Simulation summary

| Compound | System | Method | Remark | Result |
|---|---|---|---|---|
| the Σ55 (9-52)[11-2] symmetric tilt grain boundary in fcc Al | - | PBEsol | not checked against measurements | work of separation into two free surfaces 1.80 J m-2 |
| Σ13 (431)[-111] symmetric tilt grain boundary in fluorite NiSi2 | - | RPBE | not checked against measurements | work of separation into two free surfaces 1.29 J m-2 |
| the Σ17 (334)[1-10] symmetric tilt grain boundary in fcc Ag | - | PBEsol | not checked against measurements; a lower structure may exist; the cut leaves faces that lie above the crystal's plain ones; may depend on the cell's size | work of separation into two free surfaces 1.91 J m-2 |
| the (32-52) twin boundary in WC-type WC | - | RPBE | not checked against measurements | work of separation into two free surfaces 4.38 J m-2 |
| (212) twin boundary in WSi₂ with the C11b structure | - | RPBE | not checked against measurements | work of separation into two free surfaces 2.64 J m-2 |
| Σ = 3 asymmetrical [11̄0] tilt boundary (111̄)/(1̄1̄5) in b.c.c. tantalum | - | r2SCAN | not checked against measurements | work of separation into two free surfaces 5.24 J m-2 |
| the Σ3 (22-1)/(001)[1-10] asymmetric tilt grain boundary in rock-salt MgO | - | r2SCAN | not checked against measurements | work of separation into two free surfaces 1.20 J m-2 |
| Σ37 (610)[001] symmetric tilt grain boundary in bcc Mo | - | PBEsol | not checked against measurements | work of separation into two free surfaces 5.24 J m-2 |
| the Σ11 (332)[1-10] symmetric tilt grain boundary in diamond-cubic Si | - | PBEsol | not checked against measurements; may depend on the cell's size | work of separation into two free surfaces 2.87 J m-2 |
| Σ55 (756)[11-2] symmetric tilt grain boundary in bcc W | - | r2SCAN | not checked against measurements | work of separation into two free surfaces 5.07 J m-2 |
| hcp-Zr symmetric tilt GB, GB plane (224̄5), tilt axis [11̄00] | - | RPBE | not checked against measurements; the work of separation may be too high; may not be converged; may depend on the cell's size; the boundary is a wide layer | work of separation into two free surfaces 2.69 J m-2 |
| (1 1 10)[11̄0] symmetric tilt boundary of C11b-MoSi₂ | - | RPBE | not checked against measurements | work of separation into two free surfaces 2.54 J m-2 |
| Σ5 (001) twist grain boundary in diamond-cubic Ge | - | PBEsol | not checked against measurements | work of separation into two free surfaces 1.47 J m-2 |
| the coincidence interface of RhAl(110) with O-terminated α-quartz SiO2(0001) | matched at 10:6 surface cells, rotated by 0°, SiO2 strained by 0.9% and -1.1% | r2SCAN+rVV10 | the same calculation in r2SCAN missed its lab check; an idealized interface; a lower structure may exist; the partner has distorted; the bare oxygen-rich face may have a lower form; its electronic or magnetic state is unsure | W_sep (each side retains its interfacial atoms) 5.46 J m-2 |
| Σ9 (114)[1-10] symmetric tilt grain boundary in rock-salt HfN | - | RPBE | not checked against measurements; the cut leaves faces that lie above the crystal's plain ones | work of separation into two free surfaces 2.28 J m-2 |
| Σ19 (331) symmetric tilt boundary about [11̄0] in NiAl with the CsCl structure | - | PBEsol | not checked against measurements; a lower structure may exist | work of separation into two free surfaces 2.88 J m-2 |
| Σ37 (743)[-111] symmetric tilt grain boundary in fcc Rh | - | RPBE | not checked against measurements | work of separation into two free surfaces 3.06 J m-2 |
| the (10-12)[1-210] symmetric tilt grain boundary in hcp Hf | - | PBEsol | not checked against measurements | work of separation into two free surfaces 3.78 J m-2 |
| hcp-Os symmetric tilt GB, GB plane (224̄3), tilt axis [11̄00] | - | PBEsol | not checked against measurements | work of separation into two free surfaces 6.01 J m-2 |
| Σ9 (114)[1-10] symmetric tilt grain boundary in CsCl-type IrAl | - | RPBE | not checked against measurements | work of separation into two free surfaces 3.38 J m-2 |
| Σ3 (112)[1-10] symmetric tilt grain boundary in CsCl-type RhAl | - | RPBE | not checked against measurements | work of separation into two free surfaces 3.22 J m-2 |
| the fcc Cu(001) / 7 F atoms per nm² / fcc Cu(001) junction | listed from the bottom up, close-packed rows parallel | RPBE | the same calculation in r2SCAN missed its lab check; an idealized interface | lowest work of separation over all cuts 0.83 J m-2 |
| interface between two Si-terminated fluorite CoSi₂(111) slabs with 11.4 interfacial F atoms per nm² | stack given from the bottom upwards, close-packed rows parallel, two leads in alignment | RPBE | the same calculation in r2SCAN missed its lab check; an idealized interface; a small or negative work is unsure; a lower structure may exist | lowest work of separation over all cuts 0.02 J m-2 |
| Σ3(110)/(114)[11̄0] asymmetric tilt GB in diamond cubic C | - | HSE06 | not checked against measurements; may depend on the cell's size | work of separation into two free surfaces 9.04 J m-2 |